DFT results

At the HSE06 hybrid DFT level, the (010) face of strontium calcium oxide Sr₅CaO₆ (#12) (5.4 Å film) shows an E_surf of 1.4 J/m².

According to r2SCAN meta-GGA, the (101) face of Ag₄Al₃ intermetallic (#139) (8.5 Å film) has an E_surf of 1.0 J/m².

According to MACE-MPA-0 (machine-learned potential), the (101) face of barium copper oxide Ba₃Cu₂O₆ (#139) (11.5 Å film) has an E_surf of 0.7 J/m².

At the BLYP level, the (010) surface of Ir5RhAl6 (Cmmm) (19.0 Å film) (remark: doubtful: it includes the strain energy of another functional's geometry) shows an E_surf of 1.1 J/m².

According to r2SCAN meta-GGA, the Heusler TaNi₂Ga (110) surface (6.3 Å film) has an E_surf of 2.1 J/m².

At the r²SCAN+D3(BJ)-ATM level, the (112̄0) face of AgAl₆ intermetallic (#166) (7.2 Å film) (remark: doubtful: it includes the strain energy of another functional's geometry) shows an E_surf of 1.2 J/m².

According to DFT (PBEsol), the (101̄0) face of Ru₂Rh intermetallic (#164) (9.3 Å film) has an E_surf of 3.2 J/m².

At the vdW-DF3-opt2 level, the (110) face of niobium diphosphide (NbP₂) (#12) (9.0 Å film) (remark: doubtful: it includes the strain energy of another functional's geometry) shows an E_surf of 1.8 J/m².

According to DFT (PBEsol), the (001) face of Sc₄FeBi intermetallic (#15) (10.3 Å film) has an E_surf of 1.4 J/m².

At the HSE12s level, the (100) face of Rh₂Pt intermetallic (#62) (10.8 Å film) (remark: doubtful: it includes the strain energy of another functional's geometry) shows an E_surf of 2.3 J/m².

According to HSE06 hybrid DFT, the (110) face of Sr₂AgBi intermetallic (#225) (8.4 Å film) (remark: doubtful: it includes the strain energy of another functional's geometry) has an E_surf of 0.5 J/m².

At the HISS level, the (112̄0) face of rubidium lithium rhodium hydride Rb₂LiRhH₆ (#164) (11.8 Å film) (remark: doubtful: it includes the strain energy of another functional's geometry) shows an E_surf of 0.3 J/m².